{"compound": "hexagonal GaN", "measured": "hole mass = 0.6 m_e (300 K)", "method": "DFT-PBE", "reciprocal of the direction-averaged inverse hole effective mass [m_0]": 0.381}
{"compound": "SrIn2S4", "space_group": "Cccm", "system": "+1.5% shear strain between [010] and [100]", "method": "DFT-PBE", "reciprocal of the direction-averaged inverse hole effective mass [m_0]": 1.004, "strain energy Es [meV per atom]": 0.310, "shearing stress [GPa]": 0.246}
{"compound": "InScSi₂O₇", "space_group": "C2", "method": "DFT-PBEsol", "reciprocal of the direction-averaged inverse hole effective mass [m_0]": 2.250}
{"compound": "MgSnO₂", "space_group": "P4mm", "method": "rev-vdW-DF2", "reciprocal of the direction-averaged inverse hole effective mass [m_0]": 0.994}
{"compound": "KSc2AgO4", "space_group": "C2/m", "method": "DFT (LDA)", "remark": "doubtful", "reciprocal of the direction-averaged inverse hole effective mass [m_0]": 1.228}
{"compound": "RbBr", "space_group": "Fm-3m", "system": "on the lattice of KBr", "method": "DFT-r2SCAN", "reciprocal of the direction-averaged inverse hole effective mass [m_0]": 1.214}
{"compound": "MoSeTe", "system": "2D sheet, +2.4% biaxial strain in its plane", "method": "GLLB-SC", "reciprocal of the direction-averaged inverse hole effective mass [m_0]": 0.565}
{"compound": "tetragonal PbO", "system": "+1.5% biaxial strain in the (001) plane", "method": "DFT (LDA)", "remark": "doubtful", "reciprocal of the direction-averaged inverse hole effective mass [m_0]": 2.411}